With DFT (LDA), we obtain for polar orthorhombic (Pca21) HfO2 with Mg on 3.12% of the cation sites and compensating vacancies on 1.56% of the O sites ((111)-oriented film, ε = -3% (biaxial), one Hf31MgO63 special quasirandom structure, monodomain, x1 along the long cell axis, x3 along P referenced to fluorite) (remark: not checked against measurements) an elastic constant C44 of 92 GPa, an elastic constant C55 of 102 GPa and an elastic constant C66 of 140 GPa.
Calculations on a surface Ir atom (bonded to H and 9 Ir, and to C of the adsorbate; 0.2 Å above the adsorbate-free surface's top heavy atom) beside the adsorbed product of the step Me* → CH2* + H* (earlier: Me is adsorbed alone) on pristine Ir(111) (coverage 0.98 × 10¹⁴ cm⁻²) with PBEsol ΔSCF on r²SCAN+rVV10 geometries (remark: the product may have lower forms) yield a core-level Ir 4f7/2 binding energy (from the Fermi level, calibrated to one measured line) of 60.60 eV and a core-level Ir 4f7/2 binding-energy shift (relative to the substrate's own line) of -0.21 eV.
Calculations on the aqueous conversion of [In(C2HO4)(H2O)6]²⁺ (pentagonal bipyramidal, singlet, ligand bound by 1 carboxyl O, protonated at carboxyl O) to [In(C2HO4)(H2O)4]²⁺ (octahedral, singlet, ligand bound by 2 carboxyl O, protonated at carboxyl O) (balanced by liquid water; ligand, in any protonation state: oxalate) with PBE0-D3(BJ)/SMD//B3LYP-D4 with no outer waters (remark: not checked against measurements) yield a standard Gibbs energy change at 25 °C of -22.0 kJ/mol.
Calculations on the reaction GaI* + F* + SiI4(g) → GaI2* + SiFI3(g) at a top Ga atom (originally bonded to 3 F and 2 O) on fluorinated β-Ga2O3(010), with 11.6 F per nm² (1.37 nm² cell) with r²SCAN+rVV10 (remark: not checked against measurements; a state may be metastable; the surface is metastable, as it has a lower form) yield a reaction energy of the ligand's uptake of -0.12 eV.